crystal, symmetry, case, theory, lowest direct QP gap from one-shot GW starting from HSE06 [eV], minimum direct gap minus fundamental gap (G0W0 on HSE06) [eV]
AgHg2GaTe4, I-42m, start: HSE06, G₀W₀@HSE06, 0.75, 0.00